[r²SCAN] oxygen vacancy with incorporated hydrogen near the interface of amorphous SiO2 on amorphous InGaZnO4, model 2, a-InGaZnO4 side of interface 1, d = 6.6 Å (remark: one site in one model; a metastable level in HSE06; the glass itself may hold the carrier; the passivant doesn't stay bonded at the defect; the same calculation in HSE06 missed its lab check): (+2/+1) charge transition level above the VBM of amorphous InGaZnO4 = 0.96 eV
[HSE] V_O with added S near the a-Al2O3/a-InGaZnO4 interface, a-InGaZnO4 side of interface 1, d = 1.5 Å (remark: one site in one model; one charge is only metastable; the glass itself may hold the carrier; this method missed its lab check): (+2/+1) charge transition level above the VBM of amorphous InGaZnO4 = 2.64 eV